DFT results

| crystal | space group | theory | remark | energy of mixing from CaMg5Ga2 and CaMg5Al2 in the Immm structure [meV/atom] |
|---|---|---|---|---|
| GaAl3Mg10Ca2 | C2, monoclinic | PBEsol | doubtful: the cell and its end members may not have kept one structure | 13.38 |
| GaAlMg5Ca | C2/c, monoclinic | PBEsol | doubtful: the cell and its end members may not have kept one structure | 10.29 |